Li5Ni3Ti2O10 (space group No. 2) by r2SCAN+U => D_calc 4.40 g cm⁻³, energy relative to competing phases 18 meV per atom
AgCdF3 (space group No. 62) by r2SCAN+rVV10 => D_calc 6.37 g cm⁻³, energy relative to competing phases 48 meV per atom, atomization energy per atom 3.37 eV per atom
DyICl2 (space group C2/m) by rev-vdW-DF2 => D_calc 4.38 g cm⁻³, energy relative to competing phases 27 meV per atom
Ba3ZnIn (space group No. 63) by r2SCAN meta-GGA => D_calc 4.62 g cm⁻³, energy relative to competing phases 24 meV per atom, atomization energy per atom 2.31 eV per atom, density of states at the Fermi energy 0.63 per eV per atom
Cu2CdSiSeS3 (space group No. 8) by r2SCAN+rVV10 => D_calc 4.69 g cm⁻³, energy relative to competing phases 12 meV per atom, atomization energy per atom 3.88 eV per atom
1T-molybdenum(IV) sulfide by r2SCAN+rVV10 => D_calc 4.96 g cm⁻³, energy relative to competing phases 293 meV per atom, atomization energy per atom 4.75 eV per atom, density of states at the Fermi energy 0.36 per eV per atom; vs measured: MoS2 (molybdenite, P63/mmc): density = 4.92 g/cm³; MoS2 (molybdenite-2H, P63/mmc): cohesive energy = 1488.1 kJ/mol, or 5.1411 eV per atom (298 K, enthalpy of atomisation from thermochemical data)
Bi4Sb3S (space group Pm) by r2SCAN+rVV10 => D_calc 8.19 g cm⁻³, energy relative to competing phases 94 meV per atom, atomization energy per atom 2.69 eV per atom, density of states at the Fermi energy 0.40 per eV per atom
Ir3Sn7 (space group No. 229) by r2SCAN meta-GGA => D_calc 11.16 g cm⁻³, energy relative to competing phases 23 meV per atom, atomization energy per atom 4.67 eV per atom, density of states at the Fermi energy 0.09 per eV per atom
Er3CuAl3Si2 (space group P-62m) by r2SCAN meta-GGA => D_calc 6.99 g cm⁻³, energy relative to competing phases -14 meV per atom, density of states at the Fermi energy 0.37 per eV per atom
NbNiP (space group No. 62) by r2SCAN+rVV10 => D_calc 7.91 g cm⁻³, energy relative to competing phases -31 meV per atom, atomization energy per atom 6.01 eV per atom, density of states at the Fermi energy 0.17 per eV per atom
bismuth oxysulfide (space group No. 139) by r2SCAN+rVV10 => D_calc 9.16 g cm⁻³, energy relative to competing phases -45 meV per atom, atomization energy per atom 3.89 eV per atom
CrCo2 (space group Cmcm) by r2SCAN meta-GGA => D_calc 8.50 g cm⁻³, energy relative to competing phases 242 meV per atom, atomization energy per atom 4.07 eV per atom, density of states at the Fermi energy 0.66 per eV per atom
MnSn4 (space group I4/mmm), no spin by r2SCAN+rVV10 => D_calc 7.67 g cm⁻³, atomization energy per atom 3.26 eV per atom, density of states at the Fermi energy 0.332 per eV per atom
Tb2CI2 (space group P-3m1) by optB86b-vdW => D_calc 7.19 g cm⁻³, energy relative to competing phases 28 meV per atom
Rb3MnO3 (space group No. 14) by r2SCAN meta-GGA => D_calc 4.22 g cm⁻³, energy relative to competing phases -16 meV per atom, atomization energy per atom 3.66 eV per atom
ZrVSi (space group No. 129) by r2SCAN+D4 => D_calc 5.81 g cm⁻³, energy relative to competing phases -64 meV per atom, density of states at the Fermi energy 0.42 per eV per atom
B2 ScPt (space group No. 221) by DFT (PBEsol) => D_calc 11.51 g cm⁻³, energy relative to competing phases 7 meV per atom, density of states at the Fermi energy 0.63 per eV per atom
Sc3AsSe2 (space group No. 15) by r2SCAN meta-GGA => D_calc 4.98 g cm⁻³, energy relative to competing phases 5 meV per atom, atomization energy per atom 5.12 eV per atom, density of states at the Fermi energy 0.48 per eV per atom
YCo3Ni2 (space group No. 65) by r2SCAN meta-GGA => D_calc 7.77 g cm⁻³, energy relative to competing phases 58 meV per atom, atomization energy per atom 4.74 eV per atom, density of states at the Fermi energy 0.79 per eV per atom
Sr2SnBi2 (space group No. 127) by r2SCAN+rVV10 => D_calc 6.92 g cm⁻³, energy relative to competing phases 86 meV per atom, atomization energy per atom 3.22 eV per atom, density of states at the Fermi energy 0.56 per eV per atom
yttrium tantalate (space group No. 141) by r2SCAN+rVV10 => D_calc 6.38 g cm⁻³, energy relative to competing phases 168 meV per atom, atomization energy per atom 7.46 eV per atom; vs measured: YTaO4 (phase not stated): density = 7.5 g/cm³ (Nb-activated phosphor)
ordered Mg0.25Zn0.75S (space group No. 215) by r2SCAN meta-GGA => D_calc 3.56 g cm⁻³, energy relative to competing phases 19 meV per atom, atomization energy per atom 3.38 eV per atom
KAlSb4 (space group No. 62) by r2SCAN+rVV10 => D_calc 4.66 g cm⁻³, energy relative to competing phases -20 meV per atom, atomization energy per atom 2.95 eV per atom
Mg3Zr5 (space group No. 166), no spin by r2SCAN meta-GGA => D_calc 4.86 g cm⁻³, atomization energy per atom 4.09 eV per atom, density of states at the Fermi energy 1.014 per eV per atom